Simulation summary

At the r2SCAN+rVV10 level, a surface Ru atom (bonded to 9 Ru, and to Cl of the adsorbate; 1.2 Å below the adsorbate-free surface's top heavy atom; one of 3 alike) beside reacted SiMeCl3 (split into CH3ClSi (on O and Ru) and 2 × Cl (on Ru)) on (2×2)-O_hcp/Ru(0001) at θ_O = 0.25 (coverage 0.99 per nm²) (remark: other products may be lower) shows a shortest bond length Ru-Ru of 2.57 Å, a longest bond length Ru-Ru of 2.72 Å and a bond length Ru-Cl (to the adsorbate) of 2.45 Å.